First-principles data

Formula, Space group, Case, Functional, Remark, ρ0 [μΩ·cm], Specific residual resistivity of the defects ρ0/c [μΩ cm per % of sites]
W (wolfram), Im-3m, "randomly placed Mo atoms on W sites, 25.0 per 100 lattice sites, atoms at rest, averaged over directions", PBEsol + Kubo-Greenwood, "the extrapolation to zero broadening is over 20% unsure; spin-orbit coupling, which is left out, would probably raise it", 1.2, 0.048
Ir (iridium), Fm-3m, "randomly placed Ga atoms on Ir sites, 2.9 per 100 lattice sites, atoms at rest, averaged over directions", PBEsol + Kubo-Greenwood, -, 11.5, 4.0